Computed values

| crystal | functional | equilibrium interface separation deq [Å] |
|---|---|---|
| Ta (110)/Ta₂O₅ (100) | r2SCAN+rVV10 | 1.58 |
| Mo (110)/Sc₂Si₂O₇ (110) | r2SCAN+rVV10 | 1.88 |